DFT results

Task: estimate the r2SCAN meta-GGA result for ScHf₆N₈ (space group Fm3̄m, cubic).
Answer: mean atomic volume 12 Å³ per atom

Task: estimate the r2SCAN meta-GGA result for the (11-1) surface of BaIn2F8 (space group C2/m).
Answer: specific surface energy 0.5 J/m^2

Q: What does r2SCAN+rVV10 give for a neutral S vacancy defect in NaNdS₂ (space group R3̄m, rhombohedral) (remark: 4f moments left out)?
A: The vacancy-induced change in total magnetic moment is 0.00 Bohr magnetons.

Task: estimate the HSE06 hybrid DFT result for SrAs₂O₆ (space group P6₃/mcm, hexagonal).
Answer: calculated band gap Eg 5.6 eV